Ta incorporated on the W sublattice (site 1 of 3) in monoclinic NbW3Se6Te2 in Pm (1 in 6) was studied in optB88-vdW, where its density of states within about 0.4 eV of the Fermi level equals 0.458 states/eV per atom.

lukechangite-(Ce) (Na3Ce2C4O12F) was studied in GGA-PBEsol, where its formation energy equals -2.2 eV/atom.

Within r²SCAN, a neutral vacancy on the Ge sublattice in tetragonal Hg2SnGeAs4 in I-4 (32-atom cell) is found to have a mean outward shift of the defect site's first shell of neighbours of -0.674 Å and a largest shift of a host atom of 0.753 Å.

Within vdW-DF, a neutral vacancy on the Te sublattice (site 3 of 4) in monoclinic Ba2GeTe5 in Cm (32-atom cell, from the pure elements) (remark: doubtful: it includes the strain energy of another functional's geometry) is found to have a formation energy of -0.2 eV.

A neutral Se-on-Pt antisite in SnPtSe4 in P-3m1 (24-atom cell) was studied in r²SCAN+rVV10, where its density of states within about 0.4 eV of the Fermi level equals 0.190 states/eV per atom.

Within r²SCAN, Mg incorporated on the Cd sublattice (next to 1 Se and 3 Te) in trigonal ordered CdSe0.5Te0.5 in P3m1 (1 in 16) is found to have a theoretical widest gap near the Fermi level of 0.745 eV and a theoretical gap between filled and empty levels of 0.745 eV.

Within r²SCAN, Cd incorporated on the Al sublattice (site 1 of 3) in tetragonal Sr2MgIn3Al4 in P-4m2 (1 in 16) is found to have a lattice constant a of 4.602 Å, a lattice constant c of 11.89 Å, a mean distance from the doped site to its 4 nearest neighbours of 2.860 Å and a change in volume per atom of 0.547 %.

Na2AgAsS4 in Pmn21 was studied in GGA-PBEsol, where its formation energy equals -0.5 eV/atom.

rhombohedral Zr2GaC in R-3m was studied in GGA-PBEsol, where its theoretical band gap equals 0.0 eV.

monoclinic CsRb3Cu2As2 in Pm was studied in HSE, where its theoretical widest gap near the Fermi level equals 1.559 eV and its theoretical gap between filled and empty levels equals 1.559 eV.

Within GGA-PBEsol, a neutral vacancy on the I sublattice (2-fold site) in rhombohedral RbYIn2I6 in R3 (30-atom cell, from the pure elements) is found to have a formation energy of 2.9 eV.

Within sX-LDA, a (10-10)-oriented surface of rhombohedral NaLaSe2 in R-3m (12.5 Å film) is found to have an ionization energy of 5.2 eV.

Within PET-OMat-S (machine-learned potential), tetragonal PtAu4Ag4 in I4/mmm is found to have a formation energy of -0.1 eV/atom.

Within GGA-PBEsol, the (001) surface of SC16 GaAs in Pa-3 (3.5 Å film) is found to have a surface energy of 0.4 J/m2. Experiment gives GaAs (F-43m) a surface energy of 0.76 J/m² (single crystal, (110) face, double cantilever beam).

Within r²SCAN+D4, Bi incorporated on the S sublattice in tetragonal Mg2AgInS4 in I-42m (25% Bi) is found to have a theoretical widest gap near the Fermi level of 0.342 eV and a theoretical gap between filled and empty levels of 0.000 eV.

Within r²SCAN+D3(BJ)-ATM, a (110)-oriented surface of tetragonal Pd5Ag4Zn in P4/mmm (6.0 Å film) (remark: doubtful: it includes the strain energy of another functional's geometry) is found to have a surface energy of 1.6 J/m2.

A (11-20)-oriented surface of hexagonal LiBeAs in P6_3mc (5.8 Å film) was studied in r²SCAN+D4, where its electron affinity equals 3.8 eV.

A neutral Al-on-In antisite (site 2 of 5) in In7AlAs8 in Pmm2 (32-atom cell, from the pure elements) was studied in MACE-MPA-0 (machine-learned potential), where its formation energy equals -0.3 eV.

Within DFT-LDA, cubic Mn3Si in Fm-3m is found to have a net magnetic moment of 0.3 μB/atom.

Within r²SCAN, a neutral Mo vacancy (site 2 of 7) in W3Mo13 in Amm2 (32-atom cell, Mo-rich) (remark: doubtful) is found to have a formation energy of 3.2 eV.

Within AM05, rhombohedral ScInGaCrO6 in R3 is found to have a formation energy of -2.3 eV/atom.

Within HSE, a neutral P vacancy in pyrite-type PtP2 in Pa-3 (24-atom cell) is found to have a theoretical widest gap near the Fermi level of 0.247 eV, a theoretical gap between filled and empty levels of 0.247 eV, a net spin moment of the cell of 1 μB and a largest spin moment on one atom of 0.309 μB.

A (10-10)-oriented surface of trigonal AuPd2InSn2 in P-3m1 (4.0 Å film) was studied in GGA-PBEsol, where its work function equals 4.3 eV.

Within HISS, a (100)-oriented surface of orthorhombic Ti3Ga in Pmmn (6.9 Å film) is found to have a work function of 4.6 eV.